Formula  Case  Functional  Remark  Infrared intensity I_⊥ (per cell, field perpendicular to the surface plane) [km/mol]
a-SiO2 terminated by OH at an areal density of 4.1 nm⁻²  band of the scissor of CH2 bonded to C and N (mixed with the antisymmetric deformation of CH3 bonded to C; antisymmetric deformation of CH3 bonded to N; one mode per cell) at the reacting site before the step (O)2Hf(NEtMe)2* + H2O → (O)2Hf(NEtMe)(OH)* + HNEtMe (earlier: Hf(NEtMe)4 binds at O-H and loses NEtMe as HNEtMe, then the grafted group loses NEtMe as HNEtMe to another O-H), simulation cell of 1.5 nm²  rev-vdW-DF2  not checked against measurements; one small patch, and a learned potential made the glass  0.1